Calculated properties

compound & symmetry & system & method & volume [Å³ per atom] \\
\hline
orthorhombic CaPb₂F₆ & Immm & - & r2SCAN+rVV10 & 15.8 \\
tetragonal Rh₃IrAl₄ & P4/mmm & - & DFT-PBEsol & 13.2 \\
orthorhombic ordered Sc₀.₅Ga₀.₅N & Pmc2₁ & - & SCAN+rVV10 & 12.8 \\
tetragonal ordered Ba₀.₅Ca₀.₅Mg₃La₂ & I4/mmm & - & PET-OMat-S (machine-learned potential) & 32.8 \\
BaNiZnAl2 & I4mm & - & DFT-PBEsol & 20.2 \\
MoN2 & P63/mmc & at 10 GPa & DFT-PBEsol & 9.1 \\
trigonal GaAl₂PSb₂ & P3m1 & under biaxial strain of +1.2% in the (0001) plane & DFT-PBEsol & 26.6 \\
tetragonal WNi₃Mg₂ & P4/mmm & - & DFT (LDA) & 12.9 \\
ZrNbCN & P4/mmm & - & DFT-r2SCAN & 11.7 \\
Mg2La3In & P4/mmm & - & DFT-PBEsol & 29.8 \\
B2 FeSi & - & under biaxial strain of -1% in the (111) plane & LAK & 10.2 \\
CuInSiS4 & I-4 & +0.5% biaxial strain in the (001) plane & vdW-DF-cx & 21.5 \\
SrAl2Te4 & Cccm & - & DFT-r2SCAN & 34.0 \\
Cd2OS & P3m1 & at 2 GPa & DFT-HSE06 & 20.1 \\
monoclinic AlBN₂ & Cm & under biaxial strain of +1% in the (010) plane & DFT (LDA) & 8.6 \\
Pb3Si2Ge & Cm & - & HISS & 29.3 \\